DFT results

SevenNet-l3i5+D3(BJ) (machine-learned potential) predicts that CsGeF3 (P21/m) has a Θ_D (elastic) of 156.5 K.
r2SCAN predicts that ScAlN2 (C2/m) has a Θ_D (elastic) of 725.3 K.
PBEsol predicts that Ca2SnSe3 (P-3m1) has a Θ_D (elastic) of 290.9 K.
PBEsol predicts that Ti2PtPd (P4/mmm) has a Θ_D (elastic) of 361.9 K.
PBEsol predicts that TiSiC2 (P63mc) has a Θ_D (elastic) of 680.0 K.
PBEsol predicts that VRh2Cu (Ama2) has a Θ_D (elastic) of 438.9 K.
PBEsol gives Cd2Hg2ZnS5 (I-4m2) a Θ_D (elastic) of 208.6 K.
PBEsol+U+D3(BJ)-ATM gives LuScCu2O2Te2 (P4mm) a Θ_D (elastic) of 305.4 K.
PBEsol gives Rb2CdI3Cl (Immm) a Θ_D (elastic) of 107.7 K.
PBEsol gives Al4NPSbAs (I-4) a Θ_D (elastic) of 432.9 K.
Experiment gives SnS (Pnma) at ambient pressure a Debye temperature of 190 K (effective lattice temperature seen by Sn, high-temperature region, 119Sn Mössbauer recoil-free fraction). r2SCAN predicts that α-SnS (external pressure of 1.5 GPa) has a Θ_D (elastic) of 237.3 K.
PET-MAD-S 1.6 (machine-learned potential) predicts that Ra4AsP3H4 (R3m) has a Θ_D (elastic) of 153.1 K.
PBEsol predicts that Mg2ZnS2Se (Cmc21) has a Θ_D (elastic) of 299.5 K.
PET-MAD-S 1.6 (machine-learned potential) predicts that CaGa2Se4 (Cccm) has a Θ_D (elastic) of 236.6 K.
rVV10 gives In2GeCl2Br2 (Immm) a Θ_D (elastic) of 149.9 K.
PBEsol predicts that MnFe3 (Pm-3m) (remark: doubtful) has a Θ_D (elastic) of 630.0 K.
LDA predicts that SnSiO4 (Cmmm) has a Θ_D (elastic) of 736.1 K.
PBEsol gives ZrNb2Si6 (C222) a Θ_D (elastic) of 659.9 K.
PBEsol gives Zr2TaRu6Zn3 (Cmmm) a Θ_D (elastic) of 386.6 K.
PBEsol predicts that AuGeTe4 (C2/m) has a Θ_D (elastic) of 181.1 K.
PBEsol gives Hf2Ti2CN3 (Pmmm) a Θ_D (elastic) of 654.3 K.
PBEsol predicts that Pb2Sn2HgSe5 (Cm) has a Θ_D (elastic) of 193.1 K.
PET-OMAD-S (machine-learned potential) predicts that Pt2CuAl (Cmmm) has a Θ_D (elastic) of 321.2 K.
HSE06 gives V2Pb (I4/mmm) a Θ_D (elastic) of 311.4 K.
PBEsol gives Hf2GeSiO8 (C2/m) a Θ_D (elastic) of 607.3 K.
PBEsol predicts that Cu2HfS3 (C2/m) has a Θ_D (elastic) of 259.6 K.
PBEsol predicts that VWMo2Si8 (Pmmm) has a Θ_D (elastic) of 689.7 K.
EAM (force field) gives PtPdCo2Ni2 (Imm2) a Θ_D (elastic) of 358.5 K.
PBEsol predicts that ScHfZnIn (P4mm) has a Θ_D (elastic) of 262.2 K.
PBEsol predicts that Sc2InGa3N6 (P-3m1) has a Θ_D (elastic) of 607.3 K.
PBEsol predicts that Na2SnGeI6 (R3) has a Θ_D (elastic) of 128.4 K.
PET-OMAD-S (machine-learned potential) predicts that CGe3Si (Imm2) has a Θ_D (elastic) of 433.0 K.